amorphous InGaZnO4 of low density (5.24 g/cm³), O atom (bonded to 1 In, 1 Ga and 1 Zn; 3.97 Å from the defect) at an O vacancy (charge +2; the missing O was bonded to 1 In, 1 Ga and 1 Zn; nearest metals In at 2.2 Å, Zn at 2.7 Å, Ga at 2.8 Å, Zn at 3.0 Å and Zn at 3.2 Å); LAK on r²SCAN geometries (remark: such values missed their lab check; a learned potential made the glass); C_Q (e²qQ/h) of ¹⁷O 3.56 MHz
a-InGaZnO (In:Ga:Zn = 4:2:3), O atom (bonded to 3 In and 1 Zn; 2.60 Å from the defect) at interstitial H (charge -1; as H on metal; nearest metals In at 1.8 Å, In at 2.0 Å, Ga at 2.1 Å, In at 2.6 Å and In at 3.5 Å); LAK on r²SCAN geometries (remark: such values missed their lab check; a learned potential made the glass; usually not the lowest form at this charge); C_Q (e²qQ/h) of ¹⁷O 2.50 MHz